Simulation summary

Crystal, Space group, Case, Theory, Remark, Calculated VBM–CBM gap [eV], measured
monoclinic CuIn3K2Se6, "C2/c, monoclinic", using the r2SCAN-rVV10 relaxed structure, r2SCANh, -, 1.8, -
monoclinic K2S5Sn2, "C2/c, monoclinic", using the r2SCAN-rVV10 relaxed structure, an optimally tuned hybrid with spin-orbit coupling, -, 2.9, band gap 2.36 eV (monoclinic)
hexagonal Al11NaO17, "P6_3/mmc, hexagonal", -, BLYP, -, 4.6, band gap 6.0 eV (β-alumina)
orthorhombic GaS9SbTb4, "Aea2, orthorhombic", at the r2SCAN geometry, G₀W₀@r2SCAN, 4f levels left out, 3.5, band gap 2.44 eV (orthorhombic)